When tetragonal RhY2Ge2 (P4/mbm) is calculated with r2SCAN meta-GGA, the E_f is -0.98 eV/atom.
We ran r2SCAN meta-GGA on BaSrMgNbO6 (F-43m) and found that its reflectance at 450 nm is 11 %, its reflectance at 550 nm is 8 %, its reflectance at 633 nm is 6 % and its reflectance at 650 nm is 5 %.
When orthorhombic NdBr2Cl (Cmcm) is calculated with r2SCAN+rVV10, the mean atomic volume is 28.7 Å3/atom.
When V4Mo3Ru (P4/mmm) is calculated with r2SCAN meta-GGA, the avg. Bader charge (V) is 0.78 e, the avg. Bader charge (Mo) is -0.55 e and the avg. Bader charge (Ru) is -1.44 e.